Calculated properties

| crystal | case | functional | remark | result |
|---|---|---|---|---|
| Ir(111)-(2×2) with 0.25 ML of O in fcc sites | Sn atom (bonded to 4 Cl, and to Ir of the surface) of intact adsorbed SnCl4, coverage 0.98 per nm² | r2SCAN ΔSCF on r2SCAN+rVV10 geometries | its lab check passed, but had no case like this; its calibration, in a metal, may not carry over; at best metastable, as a reacted form is lower | Sn 3d5/2 core-level binding energy (CLBE, Fermi-level reference, aligned to one measured peak) 485.84 eV |
| OH-terminated amorphous InGaZnO₄ (6.9 OH nm⁻²) | Sn atom (in C2H7O3Sn; bonded to 3 O, and to 2 O of the surface) of the adsorbed product of the step O-Sn(OMe)3* + H2O → O-Sn(OH)(OMe)2* + MeOH (earlier: Sn(OMe)4 monomer binds at O-H and loses OMe as MeOH), coverage 0.86 per nm² | HSE06 ΔSCF on r2SCAN+rVV10 geometries | its lab check passed, but had no case like this; one small patch, and a learned potential made the glass; the surface is metastable, as it has a lower form; its calibration, in a metal, may not carry over; the product may have lower forms | Sn 3d5/2 binding energy (referenced to the vacuum level of the adsorbate-free surface, calibrated to one measured line) 491.99 eV |
| hydroxylated rutile SnO2(110), with 4.7 terminal OH and 4.7 bridging OH per nm² | surface Sn atom (bonded to 5 O, and to N of the adsorbate; 1.9 Å below the adsorbate-free surface's top heavy atom) beside the adsorbed product of the step OH* + N2H4 → NHNH2* + H2O, coverage 0.78 per nm² | HSE06 ΔSCF on r2SCAN+rVV10 geometries | its lab check passed, but had no case like this; its calibration, in a metal, may not carry over; the product may have lower forms | Sn 3d5/2 binding energy (referenced to the vacuum level of the adsorbate-free surface, calibrated to one measured line) 492.22 eV |